Computed values

cubic Co₂GaGe (#225) (keeping the Co₂AlGe lattice) was studied in r²SCAN, where its compression modulus equals 206 GPa.